Simulation summary

atomic N adsorbed on W(110), with half a layer of O in threefold hollows (2×1), coverage 0.88 per nm² by RPBE (remark: a bond of the surface opens) => shortest N(adsorbate)-W(surface) bond length 1.97 angstrom